Simulation summary

| Crystal | Symmetry | Functional | Average electron effective mass [m_0] |
|---|---|---|---|
| hafnium germanate | I4₁/a, #88 | HSE06 with spin-orbit coupling where it matters, over all directions | 0.83 |
| AlSb₃O₆ | Cmc2₁, #36 | HSE06 with spin-orbit coupling where it matters, over all directions | 1.30 |